DFT results

We ran r²SCAN on Mg2ZrNi9 (R-3m, rhombohedral) and found that its free-carrier plasma frequency is 3.15 eV, its Fermi velocity v_F (rms) is 2.53 ×10⁵ m/s, its λ × ρ_0 is 14.6 ×10⁻¹⁶ Ω m², its plasma frequency along the direction where it is lowest is 2.90 eV, its largest intraband plasma frequency is 3.27 eV and its ρλ along the most favorable axis is 14.2 ×10⁻¹⁶ Ω m².
When La2RhPt (P2_1/m, monoclinic) is calculated with r²SCAN, the free-carrier plasma frequency is 4.37 eV, the Fermi velocity v_F (rms) is 5.82 ×10⁵ m/s, the λ × ρ_0 is 15.6 ×10⁻¹⁶ Ω m², the plasma frequency along the direction where it is lowest is 3.89 eV, the largest intraband plasma frequency is 4.73 eV and the ρλ along the most favorable axis is 13.5 ×10⁻¹⁶ Ω m².
When Y3PN5 (I4/mcm) is calculated with r²SCAN, the free-carrier plasma frequency is 2.52 eV, the Fermi velocity v_F (rms) is 2.71 ×10⁵ m/s, the λ × ρ_0 is 22.2 ×10⁻¹⁶ Ω m², the plasma frequency along the direction where it is lowest is 2.45 eV, the largest intraband plasma frequency is 2.66 eV and the ρλ along the most favorable axis is 21.0 ×10⁻¹⁶ Ω m².
We ran r²SCAN on Y8GeSe3S3 (R-3m, rhombohedral) and found that its free-carrier plasma frequency is 2.47 eV, its Fermi velocity v_F (rms) is 3.96 ×10⁵ m/s, its λ × ρ_0 is 34.9 ×10⁻¹⁶ Ω m², its plasma frequency along the direction where it is lowest is 2.02 eV, its largest intraband plasma frequency is 2.66 eV and its ρλ along the most favorable axis is 30.5 ×10⁻¹⁶ Ω m².